Calculated properties

| Crystal | System | Method | Remark | Lowest-formation-energy charge state with the Fermi level at the valence band edge of amorphous InGaZnO4 [e] | Thermodynamically stable charge state for EF at the a-InGaZnO4 CBM [e] |
|---|---|---|---|---|---|
| O vacancy with 2 added H atoms near the amorphous SiO2/amorphous InGaZnO4 interface | 0.7 Å from interface 2 on the amorphous InGaZnO4 side | HISS | one site in one model; shallow levels aren't counted; the passivant doesn't stay bonded at the defect; includes a wider rearrangement of the stack; its depth differs with its charge | 4 | 2 |